DFT results

Formula  Symmetry  Theory  ΔHf [eV atom⁻¹]
Ca4 Se5 Zn1  I-4m2, No. 119  PBEsol  -1.5
C2I4S2  P21/c  rVV10  0.2
Au3 Si1 Y2  R-3m, No. 166  LDA  -0.7
BaAu2PbTe4  I222  PET-MAD-S 1.6 (machine-learned potential)  -0.6
Co4 Ge7 Sn1  P-43m, No. 215  LDA  -0.2
Hf1 Mo1 Nb2 O6  R3, No. 146  PBEsol  -2.3
Bi2AsN  P4/mmm  PBEsol  0.7
Al1 F4 Ga2 In1 O4  Amm2, No. 38  LDA  -2.6